DFT results

We ran r²SCAN on HSE06 geometries on an Ir interstitial (Ir$_{\mathrm{i}}$) in monoclinic hafnium(IV) oxide (charge +2, spin 1/2, about Ci symmetry, nucleus: O with 3 Hf at 2.04 to 2.12 Å, 4.99 Å from the atom with the most spin, mean of 2 alike) and found that its ¹⁷O quadrupolar coupling constant C$_Q$ is -0.65 MHz and its ∫(ρ↑ − ρ↓) dV over the atom's Voronoi cell is 0.005 electrons.
We ran transition-state theory with Eckart tunneling on PW6B95-D3(BJ)//ωB97X-D3(BJ) on the gas-phase abstraction Rh(MeCp)(chd) + O → Rh(cyclo[C(CH2)CHCHCHCH])(chd) + OH (chd: 1,3-cyclohexadiene) (remark: not checked against measurements; in ωB97M-V at 300 °C it's limited by collisions, so only an upper bound; a far lower saddle may exist; overstated, as the saddle lies below the reactants; the pair may be trapped as a complex) and found that its log₁₀[k$_∞$(100 °C)/(cm³ molec⁻¹ s⁻¹)] is -9.2, its log₁₀[k$_∞$(200 °C)/(cm³ molec⁻¹ s⁻¹)] is -9.2, its log₁₀[k$_∞$(300 °C)/(cm³ molec⁻¹ s⁻¹)] is -9.2 and its log₁₀[k$_∞$(400 °C)/(cm³ molec⁻¹ s⁻¹)] is -9.1.
When a single Co adatom on Pt(111) with a quarter monolayer of C is calculated with r²SCAN+rVV10 (remark: the added element's arrangement is assumed), the d$_{TS}$(ad–C), shortest, lowest-barrier hop is 2.01 Å, the transition-state height above the clean surface's topmost atom, for the lowest-barrier hop is 0.99 Å, the Bader charge at the saddle point of the lowest-barrier hop is 0.76 e and the absolute Hirshfeld spin moment of the adatom at the saddle point of the easiest hop is 2.20 μB.
We ran rev-vdW-DF2 on the reaction Al(EtCp)(CH3)* → Al(CH3)* + (EtCp)* on Al-terminated Ni2Al3(10-11) and found that its Al-C bond length in the transition state (breaking bond) is 2.99 Å, its ν‡ (magnitude of the imaginary frequency, fixed slab) is 21 cm^-1 and its change in forward activation energy on including zero-point energy is 0.01 eV.
When perovskite (SrZrO$_3$)_8 containing 1 Zr-site Sc and 1 O-site F (lowest arrangement found, stress-free, space group P1, pseudocubic axes a ≤ b ≤ c, single domain at 0 K and fixed strain) is calculated with LDA (remark: the same calculation in r2SCAN+rVV10 missed its lab check), the mean zero-frequency dielectric permittivity ε(0) is 29.4, the ε$_a$(0) is 31.3, the b-axis static k value is 28.5 and the static relative permittivity along the c axis is 28.5.
We ran HSE06-D3(BJ)//r²SCAN+rVV10 on the reaction O-H* + SiH3(NiPr2) → O-SiH3* + HNiPr2 (first ligand exchange) on β-Ga$_2$O$_3$(010) terminated by 5.8 singly coordinated and 5.8 bridging OH per nm² (1.37 nm² cell) (remark: not checked against measurements; other bonds change too) and found that its net energy change from isolated reactants to isolated products is -0.71 eV, its energy of the adsorbed products relative to the separated reactants, prior to desorption is -1.24 eV and its energy cost of releasing the product molecule from the surface into the gas phase is 0.53 eV.
We ran RPBE on r²SCAN geometries on vacancy-assisted Zn migration in hafnium diboride (P6/mmm) (on Hf's site, paired with a vacancy of Hf) (remark: the same calculation in r2SCAN missed its lab check; may not be converged with the cell's size; an upper bound) and found that its E$_a$ for diffusion at constant c$_v$ is 4.89 eV.
When interstitial H near the interface of amorphous HfO2 on amorphous In2O3 (3.2 Å into the amorphous In2O3 from interface 1, bonded to 1 O at charge +1, bonded to 1 In at charge -1) is calculated with HISS (remark: one site in one model; one charge is only metastable; includes a wider rearrangement of the stack; the same calculation in HSE06 missed its lab check), the ε(+1/0) − E$_{VBM}$, a-In$_2$O$_3$ is 7.38 eV.